| compound | symmetry | system | functional | result |
|---|---|---|---|---|
| MgTiN2 | R-3m | (11-20) surface, 4.5 Å film | r2SCAN+D3(BJ)-ATM | surface energy 3.31 J/m2 |
| BaCa2OSb2Sr | I4mm, tetragonal | (100)-oriented surface, 9.6 Å film | HISS | computed band gap 0.70 eV |
| CuHf4Zn | P4/mmm, tetragonal | Fe substitutional on Cu, 1 in 4 | vdW-DF-cx | density of states within about 0.4 eV of the Fermi level 0.698 states/eV per atom; spin polarisation near the Fermi level -1.14 %; net spin moment of the cell 0.413 μB; largest spin moment on one atom 0.742 μB |
| GaZn2 | I4/mmm, tetragonal | - | optPBE-vdW | density of states within about 0.4 eV of the Fermi level 0.268 states/eV per atom |
| BiCsSTe | R3m, rhombohedral | - | PBEsol | elastic constant C44 20.36 GPa; Poisson's ratio (Hill average) 0.275; longitudinal speed of sound in a polycrystal 3.031 km/s; transverse speed of sound in a polycrystal 1.690 km/s; elastic Debye temperature 172.4 K |
| half-Heusler BiPtYb | - | Al substitutional on Pt, 1 in 16 | r2SCAN | lattice constant a 6.723 Å; mean distance from the doped site to its 8 nearest neighbours 2.976 Å; change in volume per atom 0.607 % |
| V5RuGa2 | P-4m2 | Nb substituting for V (site 1 of 2), 1 in 20 | r2SCAN | substitution energy 0.36 eV |
| AgHg2InS4 | Cm, monoclinic | (010)-oriented surface, 6.2 Å film | HSE06 | computed band gap 2.27 eV |